Computed values

Crystal  Symmetry  Case  Theory  Result
zirconium monosulfide (ZrS)  P4/nmm  -  hybrid DFT (HSE06)  density of states within about 0.4 eV of the Fermi level 0.464 states/eV per atom
Co2Ta  Fd-3m  molybdenum substituting for tantalum (Mo_Ta), 1 in every 8 substituted  DFT-PBEsol  lattice constant a 6.630 Å; mean distance from the doped site to its 16 nearest neighbours 2.763 Å; change in volume per atom -0.606 %
tungsten digermanide (WGe2)  I4/mmm  platinum substituting for tungsten (Pt_W), 1 in every 9 substituted  WC  density of states within about 0.4 eV of the Fermi level 0.283 states/eV per atom
Al3Sc2La  P4/mmm  (1 1 0) surface, d_slab = 12.2 Å  r2SCAN+SOC  work function 3.43 eV